Simulation summary

At the HISS level, an O vacancy in the near-interface region of amorphous SiO₂ on a single MoS₂ layer (4.1 Å into the amorphous SiO2 from interface 1, at a site bonded to 2 Si) (remark: one site in one model; one charge is only metastable; the same calculation in HSE06 missed its lab check) shows an ε(+1/0) − E_VBM (monolayer MoS₂) of -1.75 eV.
According to TASK, an O vacancy with 2 N in place of 2 O beside it near the interface of amorphous HfO2 on monolayer MoS2 (1.1 Å into the amorphous HfO2 from interface 1) (remark: one site in one model; one charge is only metastable; involves a charge at which two N have bonded as N2 or its anion; the defect moves or rebonds away from this site; includes a wider rearrangement of the stack; the same calculation in HSE06 missed its lab check) has an ε(+6/+5) − E_VBM (monolayer MoS₂) of 1.78 eV, an ε(+3/+2) − E_VBM (monolayer MoS₂) of 2.24 eV and an ε(+2/+1) − E_VBM (monolayer MoS₂) of 1.79 eV.